Computed values

Within hybrid DFT (HSE06), orthorhombic KLi2Sb(1 0 0) surface (space group Pmmn, orthorhombic) (14.2 Å film) is found to have an average nearest-neighbor distance of 2.910 Å, an extent of the slab's atomic coordinates along the surface normal of 11.91 Å and a shortest interatomic distance of 2.641 Å.
Within hybrid DFT (HSE06), rhombohedral WPd4(10-11) surface (space group R-3m, rhombohedral) (4.8 Å film) is found to have a theoretical bandgap energy of 0.0 eV.
rhombohedral BaRhCu2 (space group R-3m, rhombohedral) was studied in PET-OMAD-S (machine-learned potential) (remark: without LO-TO splitting), where its ω_max(Γ) equals 234 1/cm.
Within DFT-PBEsol, cubic MnRuCoSn(1 1 0) surface (space group F-43m, cubic) (6.4 Å film) is found to have a theoretical bandgap energy of 0.0 eV.
Within hybrid DFT (HSE06), Se(Te) in rhombohedral HgGaSbTe (space group R3m, rhombohedral) (6.25% Se) is found to have a theoretical largest E_g near the Fermi energy of 0.310 eV and a theoretical HOMO-LUMO gap of 0.310 eV.
Within hybrid DFT (HSE06), trigonal LaPt2PdSi2 (space group P-3m1, trigonal) (remark: doubtful: it includes the strain energy of another functional's geometry) is found to have an E_form of -1.1 eV/atom.
Within DFT-PBEsol, Vac(Ga)^0 in tetragonal GaAl4P4As (space group I-4, tetragonal) (40-atom cell) (remark: doubtful: the moment doesn't fit the electron count, so bands are partly filled on this k-mesh) is found to have a net μ_spin per cell of 2.797 μB and a highest spin magnetic moment among all atomic sites of 0.292 μB.
TaNbMnB4 (space group Imm2) was studied in MACE-MPA-0 (machine-learned potential), where its average volume per atom equals 10 Å³/atom.